First-principles data

Formula & System & Theory & Remark & Reaction energy (from the separated reactants to the adsorbed products) [eV] \\
\hline
a-MoO3 surface (4.1 OH nm⁻²) representing the native oxide of molybdenum & reaction O-H* + MoCl5 → O-MoCl4* + HCl at a full inhibitor layer of ethanol (bound by EtOH + OH* → C2H5O* + H2O; 3.4 per nm²), less one molecule per cell,, 1.46 nm² cell & rev-vdW-DF2//r2SCAN+rVV10 & not checked against measurements; one patch of a glass that a learned potential made & -0.79 \\
bare Cu(111) surface & reaction MoO2Cl2 → MoO2Cl* + Cl* at a full inhibitor layer of butanethiol (bound by BuSH → C4H9S* + ½ H2; 6.1 per nm²), less one molecule per cell,, 1.48 nm² cell & optB88-vdW//r2SCAN+rVV10 & not checked against measurements; the inhibitors move aside, over an unknown barrier & -0.86 \\